First-principles data

Y4Pd2InGe4 (space group C2/m) by r²SCAN => Y 4d contribution to N(E_F) in states per eV per Y atom 0.35, Pd 4d contribution to N(E_F) in states per eV per Pd atom 0.20, In 5s contribution to N(E_F) in states per eV per In atom 0.012, In 5p contribution to N(E_F) in states per eV per In atom 0.12, Ge 4s contribution to N(E_F) in states per eV per Ge atom 0.010, Ge 4p contribution to N(E_F) in states per eV per Ge atom 0.20
intermetallic Np2Rh2In (space group #127) by r²SCAN => Np 6d contribution to N(E_F) in states per eV per Np atom 0.42, Np 5f contribution to N(E_F) in states per eV per Np atom 0.73, Rh 4d contribution to N(E_F) in states per eV per Rh atom 0.40, In 5s contribution to N(E_F) in states per eV per In atom 0.051, In 5p contribution to N(E_F) in states per eV per In atom 0.37
intermetallic Ba2Sr2Zn (space group #139) by r²SCAN => d ln μ/d ln V of the magnetic moment μ 0.68, incompressibility K 13.8 GPa
AgCd2GaO4 (space group I-42m) by r²SCAN => real permittivity ε′ at 633 nm 4.4, imaginary relative permittivity (2nk) at 633 nm 1.7